First-principles data

According to rev-vdW-DF2, c-C(CH3)CH2CH2CHCH/Ru(0001) has a smallest bond length between C of the adsorbate and Ru of the surface of 2.14 angstrom, a smallest bond length between H of the adsorbate and Ru of the surface of 1.98 angstrom, a maximum C-C bond length within the adsorbate of 1.54 angstrom and an internal C-H bond length of the adsorbate of 1.14 angstrom.